Calculations on a neutral Ag-site vacancy (V(Ag)) (site 2 of 4) in monoclinic Sr₃MgAg₈ in Cm (simulation box of 36 atoms) with PBEsol yield an electronic density of states near the Fermi level (within about 0.4 eV) of 0.498 states/eV per atom.

With r²SCAN, we obtain for monoclinic Zr₆CN₄O in C2 an electronic density of states near the Fermi level (within about 0.4 eV) of 0.292 states/eV per atom, an isotropic shear modulus μ (Hill approximation) of 145.5 GPa, an E_VRH of 363.0 GPa, a ΔH_mix relative to Zr₆C₅O (C2/m) and Zr₆N₅O (C2/m) of -27.38 meV per atom, a Poisson's ratio (Voigt–Reuss–Hill average) of 0.247 and a longitudinal sound velocity vl (polycrystalline) of 7.803 km/s.